When a complex of a fluorine-for-oxygen substitution and a lutetium-for-hafnium substitution in m-hafnium(IV) oxide (minimum-energy configuration at every charge state) is calculated with HSEsol (remark: not checked against measurements), the transition level above valence band (+1/0) is 0.20 eV, the pressure coefficient of the transition level's height above the valence band (+1/0) is 10 meV/GPa and the pressure coefficient of the transition level's depth below the conduction band (+1/0) is 1 meV/GPa.
We ran r²SCAN on a complex of a calcium-for-aluminum substitution and a hafnium-for-aluminum substitution in alpha-aluminum(III) oxide (minimum-energy configuration at every charge state) (remark: not checked against measurements) and found that its transition level above valence band (+1/0) is 0.11 eV, its pressure coefficient of the transition level's height above the valence band (+1/0) is -4 meV/GPa and its pressure coefficient of the transition level's depth below the conduction band (+1/0) is 54 meV/GPa.
We ran r²SCAN on an arsenic vacancy defect in zinc-blende aluminium arsenide (space group F-43m, no. 216) (net spin moment: 0 μB for charge +1, 1 μB for charge 0) (remark: one charge is never the lowest (negative U); this method missed its lab check) and found that its transition level above valence band (+1/0) is 1.14 eV and its transition level below conduction band (+1/0) is 0.67 eV.
We ran HSE on a complex of a tin-for-silicon substitution and an interstitial lithium atom in quartz (silicon(IV) oxide) (space group P3221, no. 154) (minimum-energy configuration at every charge state) (remark: not checked against measurements) and found that its transition level above valence band (+1/0) is 4.69 eV, its pressure coefficient of the transition level's height above the valence band (+1/0) is 125 meV/GPa and its pressure coefficient of the transition level's depth below the conduction band (+1/0) is -20 meV/GPa.
We ran HSE on a complex of a manganese-for-gallium substitution and an interstitial fluorine atom in alpha-gallium mononitride (minimum-energy configuration at every charge state) (remark: not checked against measurements) and found that its transition level above valence band (0/-1) is 1.10 eV, its pressure coefficient of the transition level's height above the valence band (0/-1) is 13 meV/GPa and its pressure coefficient of the transition level's depth below the conduction band (0/-1) is 25 meV/GPa.
We ran DD-RSH-CAM on an interstitial cobalt atom in ordered Hf0.5Zr0.5O2 (space group P-1, no. 2) (alloy with ordered site occupancies) (remark: a lower state may be missing; less sure for a partly filled d or f shell; a charge may not be stable; this method missed its lab check) and found that its transition level above valence band (+1/0) is 5.71 eV, its transition level below conduction band (+1/0) is 0.82 eV, its transition level above valence band (0/-1) is 5.73 eV and its transition level below conduction band (0/-1) is 0.80 eV.
We ran G0W0 from r2SCAN + r2SCAN relaxation energies on a chlorine-for-antimony substitution in cubic ordered AlSb0.125As0.875 (space group F-43m, no. 216) (alloy with ordered site occupancies) (remark: a charge may not be stable; not converged with the cell's size; not checked against measurements) and found that its transition level above valence band (+2/+1) is 1.39 eV and its transition level above valence band (+1/0) is 1.46 eV.
We ran DD-RSH-CAM on K on Mo's site in 3R-MoS2 (space group R3m) (remark: a charge may not be stable) and found that its transition level above valence band (-2/-3) is 1.21 eV and its transition level below conduction band (-2/-3) is 0.11 eV.